Simulation summary

crystal; system; theory; remark; average bulk-referenced IP of the two surfaces [eV]
a free-standing (100) film of 6 cation layers cut from brookite (Pbca) TiO2; indexed on a 9.2 × 5.4 × 5.1 Å cell, with 1 × (O replaced by NH) on each face per 28 Å² cell; r2SCAN+rVV10; "the same calculation in HSE06 missed its lab check; sensitive to the arrangement of H; the k-mesh can miss a band edge"; 6.96